DFT results

Q: What does hybrid DFT (HSE06) give for selenium incorporated on the phosphorus sublattice (site 1 of 4) in monoclinic ordered InP0.5As0.5 (Cm, No. 8) (1 in 8) (remark: doubtful: it includes the strain energy of another functional's geometry)?
A: The energy of substitution is 0.3 eV.

Task: estimate the MS-PBEl result for the (100) facet of tetragonal OsThSi3 (I4mm, No. 107) (8.4 Å film).
Answer: work function 4.0 eV

Q: What does DFT (PBEsol) give for the (010) surface of Sr3Mg2Au3Sn (Amm2) (6.7 Å film)?
A: The theoretical energy band gap is 0.0 eV.

Task: estimate the SOGGA result for the (010) facet of monoclinic ordered Cd0.4Hg0.4Zn0.2S (Cm, No. 8) (4.1 Å film).
Answer: ionization energy 5.8 eV

Q: What does HISS give for a neutral vacancy on the magnesium sublattice (7-fold site) in rhombohedral Ag2PdMg4 (R-3m, No. 166) (28-atom cell)?
A: The D(E) averaged from about 0.4 eV below to about 0.4 eV above E_F is 0.305 states/eV per atom.

Task: estimate the DFT (r2SCAN) result for a neutral S vacancy (site 3 of 3) in W3MoS3Se5 (P3m1) (36-atom cell, from the pure elements) (remark: doubtful: it includes the strain energy of another functional's geometry).
Answer: E_form 3.6 eV

Task: estimate the r2SCAN+SOC result for the (110) surface of HfIrCuAl (F-43m) (4.4 Å film).
Answer: work function 4.1 eV

Task: estimate the DFT (r2SCAN) result for the (10-11) facet of rhombohedral SnKF3 (R-3, No. 148) (5.3 Å film).
Answer: EA 1.2 eV

Task: estimate the DFT (r2SCAN) result for orthorhombic Cu10Ni3Co3 (Cmmm, No. 65).
Answer: net magnetization 0.4 μB/atom

Task: estimate the EAM (force field) result for tetragonal Zr4Mg5 (I4/mmm, No. 139).
Answer: second-order elastic constant C44 53.10 GPa, Poisson's ratio from the Hill-averaged bulk and shear moduli 0.345, longitudinal wave speed c_L in a polycrystal 5.362 km s⁻¹, isotropic aggregate V_S 2.608 km s⁻¹ and elastic Debye temperature θ_D 311.6 K

Q: What does PBEsol+D3(BJ) give for tellurium incorporated on the iodine sublattice in tetragonal CaCs2Cl2I2 (I4/mmm, No. 139) (1 in 10)?
A: The total spin moment per cell is 1 Bohr magnetons and the largest local magnetic moment (spin contribution) is 0.820 Bohr magnetons.

Q: What does r2SCAN+D3(BJ) give for cubic CuAuYMg (F-43m, No. 216)?
A: The D(E) averaged from about 0.2 eV below to about 0.2 eV above E_F is 0.583 states/eV per atom and the average v_F is 6.162 10⁵ m/s.

Task: estimate the v2-sregTM result for SrCaIr4In4 (Cmmm).
Answer: theoretical energy band gap 0.0 eV

Task: estimate the DFT (r2SCAN) result for Hf substituting for Mg in antifluorite Mg2Ge (Fm-3m) (1 in 16) (remark: doubtful: the moment doesn't fit the electron count, so bands are partly filled on this k-mesh).
Answer: total spin moment per cell 1.63 Bohr magnetons and largest local magnetic moment (spin contribution) 0.457 Bohr magnetons

Q: What does MACE-MPA-0 (machine-learned potential) give for tetragonal Al2Mg6Sr (P4/mmm, No. 123)?
A: The shear modulus (VRH average) is 18.59 GPa, the modulus of elasticity (Hill average) is 47.82 GPa, the second-order elastic constant C11 is 54.08 GPa, the second-order elastic constant C12 is 24.42 GPa, the second-order elastic constant C13 is 32.08 GPa and the second-order elastic constant C33 is 50.12 GPa.

Task: estimate the DFT (r2SCAN) result for a 2D form of monoclinic ordered Mg0.5Zn0.5Sn2O3 (Cm, No. 8) (2 layers).
Answer: theoretical energy band gap 1.6 eV

Q: What does rVV10 give for a 2D form of rhombohedral NbInO3 (R-3, No. 148) (4 layers)?
A: The EA is 3.4 eV.

Task: estimate the HISS result for a 2D form of monoclinic TlMoOI4 (C2, No. 5) (1 layer) (remark: not the ground state).
Answer: theoretical energy band gap 1.6 eV

Q: What does hybrid DFT (HSE06) give for the (100) facet of tetragonal GaPt2CaSi (P4/nmm, No. 129) (4.1 Å film) (remark: doubtful: it includes the strain energy of another functional's geometry)?
A: The γ_surf is 1.1 J/m2.

Q: What does DFT (LDA) give for a neutral vacancy on the germanium sublattice in A15 Mo3Ge (32-atom cell, Ge-rich) (remark: doubtful: it includes the strain energy of another functional's geometry)?
A: The E_form is 3.2 eV.

Q: What does MS0 give for the (110) facet of tetragonal Zn3NbTi2 (P4/mmm, No. 123) (7.9 Å film)?
A: The theoretical energy band gap is 0.0 eV.

Task: estimate the optB88-vdW result for the (110) facet of tetragonal Pt5V4Ti (P4/mmm, No. 123) (7.6 Å film).
Answer: work function 4.8 eV

Q: What does GW (G0W0 from r2SCAN) give for Cs4MgAs2 (R-3m)?
A: The theoretical energy band gap is 1.3 eV.

Q: What does DFT (r2SCAN) give for cadmium incorporated on the calcium sublattice (site 3 of 3) in 5H-AlCaSi (1 in 15) (remark: doubtful)?
A: The energy of substitution is 2.5 eV.

Task: estimate the DFT (r2SCAN) result for a neutral Ag vacancy (next to 9 Ag and 3 Cu) in Ag8Cu (P-31m) (27-atom cell).
Answer: mean outward relaxation of the nearest neighbours around the defect -0.035 Å and maximum host-atom displacement Δr_max 0.088 Å

Q: What does r2SCAN+SOC give for strontium incorporated on the barium sublattice in rhombohedral AgMg3Ba2 (R-3m, No. 166) (1 in 8)?
A: The D(E) averaged from about 0.4 eV below to about 0.4 eV above E_F is 0.802 states/eV per atom.

Task: estimate the r2SCAN+rVV10 result for δ-Pd2Al3 (P-3m1).
Answer: D(E) averaged from about 0.2 eV below to about 0.2 eV above E_F 0.212 states/eV per atom

Q: What does r2SCAN+D3(BJ)+SOC give for the (001) facet of orthorhombic AgRu5Y6 (Immm, No. 71) (7.2 Å film)?
A: The work function is 3.8 eV.

Task: estimate the PET-OMAD-S (machine-learned potential) result for neutral interstitial hydrogen in orthorhombic NbZr3C4 (Cmmm, No. 65) (32-atom cell, from the pure elements).
Answer: E_form 0.7 eV

Q: What does TM give for chlorine incorporated on the sulfur sublattice (site 2 of 6) in triclinic AgP2BiS6 (P-1, No. 2) (1 in 24) (remark: doubtful: it includes the strain energy of another functional's geometry)?
A: The energy of substitution is 0.7 eV.

Task: estimate the DFT (r2SCAN) result for TiRuRhZn (F-43m).
Answer: D(E) averaged from about 0.2 eV below to about 0.2 eV above E_F 0.701 states/eV per atom and average v_F 3.905 10⁵ m/s

Task: estimate the HSE12 result for a (110) film of InMnI3 (about 8 Å thick (on the ordered crystal's own axes)) (remark: not the ground state).
Answer: net magnetization 1.0 μB/atom